DFT-LDA run on 1T-ZrSe₂ (P-3m1), at the lattice parameters of SnSe₂ finished: lowest ω_opt(Γ) (< 0 if imaginary) = 115.9 1/cm
CHGNet 0.3.0 (machine-learned potential) run on CrIn₆O₁₂ (R-3) finished: lowest ω_opt(Γ) (< 0 if imaginary) = -136.6 1/cm
PBE+D3(BJ) run on SnAl₂ZnO₆ (P-3m1), -2% isotropic strain within the (0001) plane finished: lowest ω_opt(Γ) (< 0 if imaginary) = 41.38 1/cm
SevenNet-l3i5 (machine-learned potential) run on Sm2TiAlO6 (P4/mmm) finished: lowest ω_opt(Γ) (< 0 if imaginary) = -61.94 1/cm
PET-OMat-S (machine-learned potential) run on MnSnTi2O6 (R3) finished: lowest ω_opt(Γ) (< 0 if imaginary) = 86.93 1/cm
PET-MAD-S 1.6 (machine-learned potential) run on trigonal Te, uniaxially strained by +1.2% along [0001] finished: lowest ω_opt(Γ) (< 0 if imaginary) = 82.85 1/cm
MACE-MPA-0 (machine-learned potential) run on ZnCd₂CaO₄ (Amm2) finished: lowest ω_opt(Γ) (< 0 if imaginary) = 52.69 1/cm
r²SCAN run on NiAs-type BiRh (P6₃/mmc) (remark: doubtful: differences from other cells or methods may come from unequal k-meshes, smearings or other settings) finished: lowest ω_opt(Γ) (< 0 if imaginary) = 99.36 1/cm
GGA-PBE run on Y₂Sc₆CN (Fm-3m) finished: lowest ω_opt(Γ) (< 0 if imaginary) = 82.48 1/cm
GGA-PBE run on Ga₄PN₃ (P-43m), P = 15 GPa finished: lowest ω_opt(Γ) (< 0 if imaginary) = 144.3 1/cm
MACE-MPA-0 (machine-learned potential) run on WTiAg₂S₆ (R3) finished: lowest ω_opt(Γ) (< 0 if imaginary) = 39.37 1/cm
GGA-PBEsol run on WO3 (Pm-3m), +1% biaxial strain in the (001) plane (remark: doubtful) finished: lowest ω_opt(Γ) (< 0 if imaginary) = -304.2 1/cm